Computed values

When the (001) surface of Rb2MgCl2Br2 [I4/mmm] (8.4 Å film) is calculated with HSE06 hybrid DFT, the electron affinity is 1.2 eV.

We ran MS0 on In3Al2P5 (100) [C2] (d_slab = 4.5 Å) and found that its electron affinity is 4.5 eV.

We ran DFT-LDA on Sc4GeTe4 (110) [C2/m] (d_slab = 11.3 Å) and found that its electron affinity is 4.5 eV.

We ran mTASK on an ultrathin sheet of WMoSTe3 [P21/m] (1-layer-thick film) (remark: doubtful) and found that its electron affinity is 3.7 eV.